First-principles data

crystal, space group, case, theory, remark, magnetic moment (q = +6) [Bohr magnetons]
monoclinic HfO2, P21/c, S on O's site next to W on Hf's site, DFT-HSE06, S_O–W_Hf(+6) may not be converged; the host may rearrange around S_O–W_Hf(+6); a level of S_O–W_Hf may be missing, 0